Calculations on Li2PbGeSe2S2 in C2 with r²SCAN yield a mean Bader charge (Li) of 0.89 e, a mean Bader charge (Pb) of 1.08 e, a mean Bader charge (Ge) of 1.25 e, a mean Bader charge (Se) of -0.96 e and a mean Bader charge (S) of -1.10 e.

With r²SCAN+rVV10, we obtain for C16H18O6 in P-1 a mean Bader charge (C) of 0.31 e, a mean Bader charge (H) of 0.12 e and a mean Bader charge (O) of -1.20 e.

Calculations on Ta6FeRu in I4/mmm with r²SCAN yield a mean Bader charge (Ta) of 0.34 e, a mean Bader charge (Fe) of -0.57 e and a mean Bader charge (Ru) of -1.45 e.

Calculations on SrPb3 in Pm-3m with r²SCAN yield a mean Bader charge (Sr) of 1.31 e and a mean Bader charge (Pb) of -0.44 e.

With r²SCAN, we obtain for IrPt in P4/nmm a mean Bader charge (Ir) of 0.10 e and a mean Bader charge (Pt) of -0.10 e.

With r²SCAN, we obtain for MgCu3Si2 in Immm a mean Bader charge (Mg) of 1.64 e, a mean Bader charge (Cu) of -0.29 e and a mean Bader charge (Si) of -0.39 e.

Calculations on SrCa2Mg2 in P4/mbm with r²SCAN yield a mean Bader charge (Sr) of 1.11 e, a mean Bader charge (Ca) of 1.10 e and a mean Bader charge (Mg) of -1.66 e.

Calculations on YMgCo4 in F-43m with r²SCAN yield a mean Bader charge (Y) of 1.48 e, a mean Bader charge (Mg) of 1.54 e and a mean Bader charge (Co) of -0.75 e.

With r²SCAN, we obtain for Y2PdGa2 in P4/mbm a mean Bader charge (Y) of 1.57 e, a mean Bader charge (Pd) of -1.14 e and a mean Bader charge (Ga) of -1.01 e.

With r²SCAN+rVV10, we obtain for C15H15BF4N2 in P21 a mean Bader charge (C) of 0.11 e, a mean Bader charge (H) of 0.11 e, a mean Bader charge (B) of 2.51 e, a mean Bader charge (N) of -1.23 e and a mean Bader charge (F) of -0.87 e.

Calculations on La4IrAl in F-43m with r²SCAN yield a mean Bader charge (La) of 0.83 e, a mean Bader charge (Ir) of -2.16 e and a mean Bader charge (Al) of -1.12 e.

With r²SCAN, we obtain for Sc5Pd2Bi in I4/mcm a mean Bader charge (Sc) of 1.36 e, a mean Bader charge (Pd) of -2.24 e and a mean Bader charge (Bi) of -2.10 e.